Calculated properties

* Ti-substituted Hf0.5Zr0.5O2 with the tetragonal P42/nmc structure and an Ti cation fraction of 6.25%, lattice-matched to the polar phase's (111) plane under +1% biaxial strain, own minimum-energy orientation, cation disorder from a single Hf15Zr15Ti2O64 SQS: r2SCAN+rVV10 effective coordination number of O 3.1, mean bond length of O 2.114 Å
* antipolar orthorhombic (Pbca) Hf0.5Zr0.5O2 with Sm on 6.25% of the cation sites and compensating vacancies on 1.56% of the O sites, stress-free, one quasi-random Hf15Zr15Sm2O63 cell: r2SCAN+rVV10 effective coordination number of O 3.4, mean bond length of O 2.143 Å
* antipolar orthorhombic (Pbca) Hf0.5Zr0.5O2 with B on 6.25% of the cation sites and compensating vacancies on 1.56% of the O sites, stress-free, one quasi-random Hf15Zr15B2O63 cell: r2SCAN+rVV10 effective coordination number of O 3.1, mean bond length of O 2.058 Å
* antipolar orthorhombic (Pbca) Hf0.5Zr0.5O2 doped with 37.5 cat.% Sn, fully relaxed Sn12Hf10Zr10O64 supercell, one special quasi-random structure: r2SCAN+rVV10 effective coordination number of O 3.5, mean bond length of O 2.135 Å